Mn₂FePtZn₄ (Pmmm) / DFT (PBEsol) / longest Pt bond length in the first coordination shell: 2.704 Å
Pt2PdNiSi4 (Pm), at 16 GPa / DFT (PBE) / longest Pt bond length in the first coordination shell: 2.808 Å / ΔV/V: -7.574 %
Pt2Ni2GeSi3 (Pm), +2% uniaxial strain along [100] / DFT (PBEsol) / longest Pt bond length in the first coordination shell: 2.880 Å / ⟨ε⊥⟩: -0.709 %
ZrPt₃Se₈ (C2/m), +1.5% [001] uniaxial strain / PBE+D3(BJ) / longest Pt bond length in the first coordination shell: 2.602 Å / ⟨ε⊥⟩: -0.632 %
MnFePtNi (Pmmm), +1.5% uniaxial strain along [001] / DFT (PBEsol) / longest Pt bond length in the first coordination shell: 2.608 Å / ⟨ε⊥⟩: -0.545 %
HfPtS₄ (P2/m), (100) biaxial strain, ε = -0.75% / PBE+D3(BJ) / longest Pt bond length in the first coordination shell: 2.442 Å / strain perpendicular to the (100) plane: 0.655 %
HfPtSe2Te2 (Pm), -3% biaxial strain in the (100) plane / PBE+D3(BJ) / longest Pt bond length in the first coordination shell: 2.776 Å / strain perpendicular to the (100) plane: 3.577 %
TiPtSe₄ (P2/m), under an applied pressure of 2 GPa / r2SCAN+D3(BJ) / longest Pt bond length in the first coordination shell: 2.537 Å / ΔV/V: -4.976 %
MnP-type platinum monogermanide / DFT (PBE) / longest Pt bond length in the first coordination shell: 3.028 Å
IrPt₇Si₈ (Pm), (100) biaxial strain, ε = -1.5% / r2SCAN meta-GGA / longest Pt bond length in the first coordination shell: 2.907 Å / strain perpendicular to the (100) plane: 1.394 %
PtPdNi₂Si₄ (Pm), (100) biaxial strain, ε = -1% / DFT (PBE) / longest Pt bond length in the first coordination shell: 2.844 Å / strain perpendicular to the (100) plane: 0.889 %
Pt2SSe2Te (Pm), -2.4% biaxial strain in the (100) plane / PBE+D3(BJ) / longest Pt bond length in the first coordination shell: 2.660 Å / strain perpendicular to the (100) plane: 3.905 %
Pt5Pd2NiSi8 (Pm), +2.4% uniaxial strain along [010] / DFT (PBE) / longest Pt bond length in the first coordination shell: 2.952 Å / ⟨ε⊥⟩: -0.778 %
Pt₂Pd₂GeSi₃ (Pm), -2.25% [010] uniaxial strain / DFT (PBEsol) / longest Pt bond length in the first coordination shell: 2.961 Å / ⟨ε⊥⟩: 0.944 %
PdPtSi₂ (P2₁/m), -1% [010] uniaxial strain / DFT (PBEsol) / longest Pt bond length in the first coordination shell: 2.916 Å / ⟨ε⊥⟩: 0.395 %
Zr₃TiPt₄Si₄ (Pm), (001) biaxial strain, ε = +2% / r2SCAN meta-GGA / longest Pt bond length in the first coordination shell: 3.098 Å / strain perpendicular to the (001) plane: -1.320 %
Pt₈GeSi₇ (Pm), (100) biaxial strain, ε = +1.5% / DFT (PBEsol) / longest Pt bond length in the first coordination shell: 3.023 Å / strain perpendicular to the (100) plane: -1.467 %
Fe₇Pt₈Ni (Cmmm), under an applied pressure of 16 GPa / DFT (PBEsol) / longest Pt bond length in the first coordination shell: 2.642 Å / ΔV/V: -5.735 %
PtCu₃Al₈ (C222), (001) biaxial strain, ε = +0.75% / DFT (PBEsol) / longest Pt bond length in the first coordination shell: 2.606 Å / strain perpendicular to the (001) plane: -0.750 %
PtPd₂Ni₅Si₈ (Pm), (100) biaxial strain, ε = -3% / DFT (PBEsol) / longest Pt bond length in the first coordination shell: 2.825 Å / strain perpendicular to the (100) plane: 3.054 %
InPtZn (Imma), +2.4% uniaxial strain along [001] / DFT (PBEsol) / longest Pt bond length in the first coordination shell: 3.044 Å / ⟨ε⊥⟩: -1.101 %
PtCuSn₂ (Pnnm), (001) biaxial strain, ε = +1.5% / DFT (PBE) / longest Pt bond length in the first coordination shell: 2.769 Å
W₂IrPt (Pmm2), (100) biaxial strain, ε = -1.5% / r2SCAN meta-GGA / longest Pt bond length in the first coordination shell: 2.795 Å / strain perpendicular to the (100) plane: 1.086 %
Pd₃Ru₂PtSi₃ (Amm2), (001) biaxial strain, ε = -1% / DFT (PBEsol) / longest Pt bond length in the first coordination shell: 2.915 Å / strain perpendicular to the (001) plane: 1.469 %
WPtNi (Imm2) / DFT (PBEsol) / longest Pt bond length in the first coordination shell: 2.714 Å
PtNi2 (Immm), -2% uniaxial strain along [100] / DFT (PBEsol) / longest Pt bond length in the first coordination shell: 2.579 Å / ⟨ε⊥⟩: 0.631 %
TiPt7Si5Ge3 (Pm), +0.75% uniaxial strain along [100] / DFT (PBEsol) / longest Pt bond length in the first coordination shell: 3.082 Å / ⟨ε⊥⟩: -0.273 %
β-diplatinum silicide, (0001) biaxial strain, ε = -4.5% / DFT (PBEsol) (remark: doubtful) / longest Pt bond length in the first coordination shell: 2.886 Å
PdPtGe (Pm), (010) biaxial strain, ε = -1.6% / DFT (PBE) / longest Pt bond length in the first coordination shell: 3.004 Å / strain perpendicular to the (010) plane: 2.835 %
Fe₂Co₃Pt (Cmmm), (100) biaxial strain, ε = -0.8% / DFT (PBEsol) / longest Pt bond length in the first coordination shell: 2.851 Å / strain perpendicular to the (100) plane: 0.537 %
FePtNi₂ (Pmmm), (001) biaxial strain, ε = +2.4% / DFT-LDA / longest Pt bond length in the first coordination shell: 2.644 Å / strain perpendicular to the (001) plane: -2.085 %
Fe4PtNi3 (C2/m), +2% biaxial strain in the (001) plane / DFT (PBEsol) / longest Pt bond length in the first coordination shell: 2.591 Å / strain perpendicular to the (001) plane: -1.181 %